Compound; Symmetry; Functional; Calculated maximum bandgap in the neighbourhood of the Fermi energy [eV]; Calculated HOMO-LUMO gap [eV]
Fr₂NiF₆; Fm-3m, #225; DFT (PBEsol); 1.569; 1.569